DFT results

Formula, Symmetry, Theory, Remark, B/G, Longitudinal sound velocity [km s⁻¹], v_t [km s⁻¹], Debye sound velocity v_D [km s⁻¹], Debye temperature (Θ_D) [K], Minimum lattice thermal conductivity [W/(m K)]
UCo, #199, r²SCAN, -, 2.96, 4.36, 2.11, 2.37, 284, 0.77
Co3Se8, R-3, r²SCAN, "metallic, and in good metals electrons carry most of the heat", 1.50, 4.78, 2.84, 3.15, 356, 0.84